First-principles data

- the reaction SiHN(CH3)2* → SiN(CH3)2* + H* on Si-terminated IrSi(011) (axes b < a < c): harmonic transition-state theory on r²SCAN+rVV10//rev-vdW-DF2 (remark: the same calculation in rev-vdW-DF2 missed its lab check on barriers; the saddle has no imaginary mode on a rigid slab) log10 of the forward rate constant in s⁻¹ (200 °C) 2.0, log10 of the forward rate constant in s⁻¹ (300 °C) 4.1, log10 of the forward rate constant in s⁻¹ (400 °C) 5.6, log10 of the backward rate constant in s⁻¹ (300 °C, per site at unit coverages) 7.3
- F⁻ formation from gaseous InF3(CO) by electron-induced ion-pair dissociation, leaving InF2(CO)⁺: PBE0-D3(BJ)//ωB97X-D3(BJ) (remark: not checked against measurements) thermochemical threshold energy at 0 K 9.45 eV
- magnesia, K dopant on a Mg site (K_Mg): DFT-r2SCAN distance from the K atom to its nearest neighbour, O (charge 0) 2.23 Å, displacement of the K atom from the lattice site (charge 0) 0.04 Å
- wurtzite beryllia, B dopant on a Be site (B_Be), charge -1, B relaxed off the site, no free-carrier scattering, averaged over directions: HSE06 (partly with r²SCAN force constants) + T-matrix and Boltzmann transport (remark: the same calculation in r2SCAN missed its lab check on dopants that give free carriers; the defect's scattering is probably a little low) lattice thermal conductivity at 300 K (1e17 defects/cm³) 382 W/(m K), lattice thermal conductivity at 300 K (1e18 defects/cm³) 374 W/(m K), lattice thermal conductivity at 300 K (1e19 defects/cm³) 314 W/(m K), lattice thermal conductivity at 300 K (1e20 defects/cm³) 144 W/(m K), lattice thermal conductivity at 300 K (1e21 defects/cm³) 40.3 W/(m K)
- the gas-phase dissociation ZrFCl → ZrCl + F: PBE0-D3(BJ)//ωB97X-D3(BJ) (remark: not checked against measurements; a ground state's spin is unsure) bond dissociation energy at 0 K 6.65 eV
- thermal ALD of CuAl2 on Al-terminated θ-CuAl2(001) from Cu(hfac)2, then AlCl3, then H2, doses: 10 Pa for 2 s then 100 Pa for 10 s then 100 Pa for 10 s, with 5 s purges, hfac: hexafluoroacetylacetonate: a mean-field microkinetic model on RPBE//rev-vdW-DF2 (worse than guessing on published processes) (remark: this model missed its lab check; the precursor already loosens a ligand as it lands; the model has no sink for the precursor's carbon, so any that stays limits growth; saturation is unsure, as dense layers rebuild the surface; no growth of CuAl2, with solid AlF3 favoured; that may be false, as this functional puts deposition too far uphill; not yet steady) net Al growth per cycle (300 °C) -0.074 atoms/nm², net Cu growth per cycle (300 °C) 0.00 atoms/nm²
- gallium(III) arsenide, complex of a vacant As site and H in an interstitial position (Va_As–H_i), charge +2, atom: As with 4 Ga at 2.40 to 2.50 Å, 4.0 Å from the defect: PBEsol ΔSCF on r²SCAN geometries (remark: such values missed their lab check; one k-point can split like atoms by about 0.3 eV) core-level As 3d binding-energy shift (relative to the perfect crystal) 0.55 eV
- CH3CH2CH2C adsorbed on Al-terminated γ-TiAl(110): RPBE//rev-vdW-DF2 (remark: the same calculation in rev-vdW-DF2 missed its lab check) formation energy (against CH4(g) and H2(g)) 3.80 eV